First-principles data

SnSi2 (I-4m2, tetragonal), (100) slab, 4.1 Å thick hydrogen-passivated film by r²SCAN → ionization energy 5.0 eV
TaNbWSe4S2 (Cm, monoclinic), sheet, 2-layer-thick film by PBE+D3(BJ) (remark: doubtful) → ionization energy 5.5 eV
InS (P63/mmc), sheet, 3 layers by PBE0@PBE → ionization energy 6.8 eV
baddeleyite-type NbNO (P21/c), (001) surface, 7.7 Å film by GGA-PBE → ionization energy 6.6 eV
HfSn2S4Se2, neutral Se vacancy (V_Se) (next to 3 Sn) in a sheet, 27-atom supercell by vdW-DF-cx (remark: doubtful) → ionization energy 6.0 eV
monoclinic hafnium oxide, (001) slab, 10.3 Å thick by LDA → ionization energy 7.4 eV
β-silicon nitride, (0001) slab, 5.8 Å thick by GGA-PBE → ionization energy 6.0 eV
AlInO3 (P63/mmc, hexagonal), (10-10) slab, 8.5 Å thick by r²SCAN → ionization energy 5.9 eV
carbon (C) (R-3m, rhombohedral), sheet, 5-layer-thick film by rev-vdW-DF2 → ionization energy 4.5 eV [measured: C (graphene, P6/mmm): ionisation energy = 4.6 eV (monolayer)]
2H-LiNbS2 (P63/mmc, hexagonal), (11-20) slab, 8.4 Å thick by GGA-PBEsol → ionization energy 4.2 eV
ordered MgSe0.75Te0.25 (Cm, monoclinic), (010) slab, 8.6 Å thick by GGA-PBEsol → ionization energy 6.1 eV
hexagonal lanthanum chloride, (0001) slab, 8.8 Å thick by HSE → ionization energy 8.1 eV
Bi2Te2S, sheet by PBE0@PBE → ionization energy 6.4 eV
ordered Al0.5Ga0.5P (P3m1, trigonal), (11-20) slab, 7.8 Å thick by LAK → ionization energy 6.1 eV
HfSiO4 (I41/amd), (110) surface, 9.3 Å film by GGA-PBEsol → ionization energy 7.9 eV
ordered Ga0.5Al0.5N (P4/mmm, tetragonal), (110) slab, 4.1 Å thick by GGA-PBEsol → ionization energy 4.5 eV